r2SCAN predicts that a Ga atom (bonded to 4 O; 3.81 Å from the defect) at an O vacancy holding one H (charge +1; as H on metal; the missing O was bonded to 2 In and 2 Ga; nearest metals Ga at 1.8 Å, In at 2.1 Å, Ga at 2.3 Å, In at 2.5 Å and In at 3.6 Å) in amorphous InGaZnO₄ generated with a cooling rate of 270 K/ps (remark: not checked against measurements; a learned potential made the glass; without the cell's charged background, about 0.2 eV higher per unit of positive charge; with the core hole its sign may differ) has an initial-state Ga 1s binding-energy shift (relative to its element's mean in the defect-free film) of 0.17 eV and an initial-state Ga 1s binding-energy shift (relative to the same atom without the defect) of 0.02 eV.
r2SCAN gives a Ga atom (bonded to 4 O; 2.60 Å from the defect) at an O vacancy (charge +2; the missing O was bonded to 3 Ga; nearest metals Ga at 2.4 Å, Ga at 2.5 Å, Ga at 2.6 Å, Ga at 3.5 Å and Ga at 3.5 Å) in amorphous Ga2O3 (remark: not checked against measurements; a learned potential made the glass; includes a lasting rearrangement of the glass; without the cell's charged background, about 0.2 eV higher per unit of positive charge; with the core hole its sign may differ) an initial-state Ga 1s binding-energy shift (relative to its element's mean in the defect-free film) of 0.24 eV and an initial-state Ga 1s binding-energy shift (relative to the same atom without the defect) of -0.01 eV.